DFT results

* clean TiN (100) facet, reaction RuO4 → RuO3* + O* at a full inhibitor layer of diethyl sulfide (bound by Et2S → C2H5S* + C2H5*; 2.2 per nm²), less one molecule per cell,, 1.78 nm² cell, gas at 10 Pa: transition-state theory on r2SCAN+rVV10 (remark: not checked against measurements; from a constrained structure, not a true saddle; no saddle was found; with estimated vibrations) log10 of the reaction probability per collision (250 °C) 0.0